Calculated properties

1. monoclinic Sn₃Pb₅SeTe₇ [Cm, monoclinic], neutral tin vacancy defect (site 1 of 3), 48-site supercell, all Δμ = 0 relative to the elemental phases: r2SCAN (remark: doubtful) defect formation enthalpy ΔHf 1.04 eV
2. rhombohedral Zr₃C₂ [R3̄m, rhombohedral], neutral hydrogen interstitial defect, C-rich environment, 35 atoms per supercell: LAK (remark: doubtful: it includes the strain energy of another functional's geometry) defect formation enthalpy ΔHf -0.77 eV